DFT results

Task: estimate the DFT (r2SCAN) result for a K atom occupying a Ga lattice site in luzonite Ga₃AlAs₄ (P4̄3m, No. 215) (an ordered alloy) (remark: this charge state isn't settled).
Answer: Bader charge on K for defect charge state q = +1 0.75 e

Q: What does r2SCAN+rVV10 give for the etch step (*Ge)GeBr3 + HBr(g) → *GeH + GeBr4(g) (HBr breaking the last Ge-Ge back bond; once the site has reacted with 2 Br2) on Br-Ge(100) surface (2×1, 1 Br on each dimer atom) (1.28 nm² cell) (remark: includes the strain of a crowded layer; other bonds change too; the saddle covers only a later part of the step)?
A: The zero-point correction to the activation barrier (from the start of the path) is -0.06 eV and the zero-point correction to the barrier measured from the separated reactants is -0.04 eV.

Task: estimate the PBE0-D3(BJ)//ωB97X-D3(BJ) result for the gas-phase dissociation MgPhCl → MgPh + Cl (remark: not checked against measurements).
Answer: D_0 4.69 eV

Task: estimate the RPBE on rescaled r2SCAN geometries result for the bound F–vacancy pair, with the vacancy on the N site, in hexagonal niobium mononitride (NbN) (P6̄m2, No. 187) (F next to 6 Nb and 8 N, including the vacancy's formation, F taken from HF with release of H2, removed N referred to the pure element) (remark: not checked against measurements).
Answer: solution energy without ZPE correction 4.07 eV and E_sol incl. r2SCAN ZPE 4.03 eV